DFT results

crystal  system  method  remark  minimum intra-cluster Zn-Zn bond length [Å]  shortest interatomic distance to Ti in the surface [Å]  Hirshfeld-partitioned net spin moment on the supported cluster [Bohr magnetons]  adhesion energy relative to the free cluster frozen in its supported geometry (positive = bound) [eV]
Zn4 cluster on Ti(0001)  lowest-energy 3D or upright configuration  DFT (PBEsol)  the program warned about an electronic state; the slab's magnetism may be an artefact  2.52  2.64  0.0  5.39